Simulation summary

At the rVV10 level, C₈H₂Cl₄O₄ (C2/m) (at 1.5 GPa) shows an electron effective mass of 2.15 m₀.
At the r2SCAN+D3(BJ) level, Mg3Y2LuN3O3 (C2/m) (on the lattice of Mg3LuSc2N3O3) shows an electron effective mass of 0.21 m₀.
According to HSE06+D3, C6H6N2O4S (Cc) (+0.75% shear strain between [001] and [010]) (remark: doubtful) has an electron effective mass of 4.68 m₀.
According to r2SCAN+rVV10, Ce₂TiO₆ (cerium titanium oxide) (P3̄m1) (remark: doubtful) has an electron effective mass of 3.97 m₀.
According to LDA, C₂N₄O₄Se₃ (C2/c) has an electron effective mass of 2.14 m₀.
At the TASK level, Rb₂LiAuH₆ (rubidium lithium gold hydride) (I4/mmm) (+0.5% axial strain in the [100] direction) (remark: doubtful) shows an electron effective mass of 1.33 m₀.
At the r²SCAN level, Pb₂YSbO₆ (Fm3̄m) shows an electron effective mass of 0.32 m₀.
At the r²SCAN level, MgPb₃SnTe₅ (magnesium lead tin telluride) (R3̄m) (R3m-type order, 14% pairs of dissimilar atoms) shows an electron effective mass of 0.20 m₀.
At the AK13 level, Ba₃ZrTi₂O₉ (barium zirconium titanium oxide) (Amm2) ((001) biaxial strain, ε = -0.5%) shows an electron effective mass of 0.87 m₀.
According to GGA-PBEsol, delafossite copper aluminum oxide (R3̄m) (-1% axial strain in the [0001] direction) has an electron effective mass of 0.69 m₀.
According to r²SCAN, GeHfO₃ (Pm3̄m) (at 9 GPa) has an electron effective mass of 0.29 m₀.
According to LDA, C₁₄H₈Se₂ (Pbca) (at 1 GPa) has an electron effective mass of 2.31 m₀.